Simulation summary

formula; case; functional; net unpaired spin on all fluorine atoms combined [electrons]; net unpaired spin on all gallium atoms combined [electrons]; net unpaired spin on all nitrogen atoms combined [electrons]
GaN; fluorine–vacancy defect pair (F_i–Vac_Ga), spin-1/2 center with charge -1 and roughly C1 symmetry; PBEsol on HSE06 geometries; 0.03; 0.01; 0.96